DFT results

The (101) surface of TaRu3Ge2 in P4/mmm (11.4 Å film) was studied in HSE12, where its calculated band gap equals 0.00 eV.
Within GGA-PBEsol, monoclinic ordered BaNiSi₀.₂₅Ge₁.₇₅ in No. 8 is found to have a longitudinal speed of sound in a polycrystal of 4.331 km/s, a transverse speed of sound in a polycrystal of 2.381 km/s and an elastic Debye temperature of 287.1 K.
Sc2InN3 in P4/nmm was studied in PET-OMat-S (machine-learned potential), where its formation energy equals -1.20 eV/atom.
the (100) orthorhombic NbW₂ surface in No. 65 (4.8 Å film) was studied in GGA-PBEsol, where its surface energy equals 3.85 J/m2.
Hf substituting for Zr (14-fold site) in ZrCoSi2 in Immm (1 in 8) was studied in GGA-PBEsol (remark: doubtful: it relaxed to a cell whose proportions differ from the given one's by over 8%), where its density of states within about 0.4 eV of the Fermi level equals 0.376 states/eV per atom.
Within optB88-vdW, Co-site Ni (Ni_Co) (6-fold site) in cubic Hf₄Co₇Ge₆ in No. 229 (1 in 14) (remark: doubtful: it includes the strain energy of another functional's geometry) is found to have a substitution energy of 0.20 eV.
cubic MnCu₂Ga in No. 225 was studied in GGA-PBEsol, where its lattice constant a equals 5.843 Å, its density equals 8.382 g/cm³, its mean distance to the nearest neighbour equals 2.530 Å and its shortest distance between two atoms equals 2.530 Å.
monoclinic Lu₂SiGeO₇ in No. 8 was studied in SevenNet-0 (machine-learned potential), where its shear modulus (Hill average) equals 56.93 GPa, its Young's modulus (Hill average) equals 150.6 GPa, its highest zone-centre vibration of the computed cell equals 1012 cm⁻¹, its energy of mixing from Lu2Si2O7 and Lu2Ge2O7 in the C2/m structure equals 6.186 meV/atom, its Poisson's ratio (Hill average) equals 0.323 and its longitudinal speed of sound in a polycrystal equals 5.828 km/s.
In-site Cd (Cd_In) in cubic Y₃InO in No. 221 (1 in 8) was studied in N12, where its density of states within about 0.4 eV of the Fermi level equals 0.555 states/eV per atom.
the (110) cubic RhPtNiGa surface in No. 216 (4.2 Å film) was studied in r²SCAN, where its net magnetic moment equals 0.47 μB/atom.
Te-site Cl (Cl_Te) (site 3 of 3) in trigonal GeBi₄STe₆ in No. 164 (1 in 18) was studied in SCAN, where its calculated widest gap near the Fermi level equals 0.483 eV and its calculated gap between filled and empty levels equals 0.000 eV.
trigonal TeP₂O₆F₂ in No. 147 was studied in SevenNet-0+D3(BJ) (machine-learned potential), where its formation energy equals -1.98 eV/atom.
Ti-site Sn (Sn_Ti) in rhombohedral TiVO₃ in No. 148 (1 in 8) was studied in N12, where its net spin moment of the cell equals 0.002 μB and its largest spin moment on one atom equals 2.017 μB.
Within r²SCAN, the (10-10) surface of Ca2MgAg3 in P-3m1 (8.7 Å film) is found to have a surface energy of 0.76 J/m2.
tetragonal MgIn₂Po₄ in No. 121 was studied in r²SCAN+D3(BJ)-ATM, where its hole mass (harmonic mean over directions) equals 0.103 m_e.
Si-site Co (Co_Si) in cubic BaSi₂ (1 in 32) was studied in r²SCAN, where its lattice constant a equals 6.726 Å, its mean distance from the doped site to its 3 nearest neighbours equals 2.318 Å and its change in volume per atom equals -0.501 %.
Within GGA-PBEsol, tetragonal SmRh₂Ge₂ in No. 139 is found to have a net magnetic moment of 1.17 μB/atom.
the (100) monoclinic Pd₄CuSn surface in No. 12 (9.0 Å film) was studied in HSE06 (remark: doubtful), where its density of states within about 0.2 eV of the Fermi level equals 0.264 states/eV per atom.
Within HSE06, Mg-site Sn (Sn_Mg) (next to 4 Mg and 12 Zn) in trigonal Mg₃TiZn₈ in No. 156 (1 in 9) is found to have a density of states within about 0.4 eV of the Fermi level of 0.375 states/eV per atom.
monoclinic Ba₈CuGa₂ in No. 12 was studied in GGA-PBEsol, where its bulk modulus equals 15 GPa.
tetragonal CaAu₆Ge₂ in No. 123 was studied in r²SCAN, where its density of states within about 0.4 eV of the Fermi level equals 0.292 states/eV per atom.
Within GGA-PBEsol, the (100) tetragonal ordered In₀.₈Ga₀.₂As₀.₄Sb₀.₆ surface in No. 119 (8.9 Å film) is found to have an ionization energy of 4.52 eV.
the (101) tetragonal Y₂CoAl₄Ge₂ surface in No. 139 (8.0 Å film) was studied in r²SCAN+rVV10 (remark: doubtful: it includes the strain energy of another functional's geometry), where its surface energy equals 1.72 J/m2.
Within mBEEF, Sn-site Pb (Pb_Sn) (11-fold site) in monoclinic SrSn₄ in No. 15 (1 in 24) (remark: doubtful: it includes the strain energy of another functional's geometry) is found to have a substitution energy of -0.04 eV.